First-principles data

Crystal  Space group  Theory  Result
RbAgMgSe2  Cmme  r²SCAN+rVV10  m_e*[010] 0.27 m0; effective electron mass in the a direction 0.35 m0; electron mass parallel to the c-axis 0.79 m0
Sc3PtNa3O8  R-3m, rhombohedral  DFT-r2SCAN  m_e* (∥ ab) 0.78 m0; electron mass parallel to the c-axis 1.7 m0
RbLiAg2Cl4  I222  r²SCAN+rVV10  effective electron mass in the a direction 0.40 m0; m_e*[010] 0.47 m0; electron mass parallel to the c-axis 0.78 m0
Ta3YO9  P21/m, monoclinic  DFT-r2SCAN  m_e*[010] 0.71 m0; effective mass m_n* for electrons 25° away from the c axis 1.1 m0; effective mass of conduction electrons along a direction inclined 25° to the reciprocal lattice vector a* 3.0 m0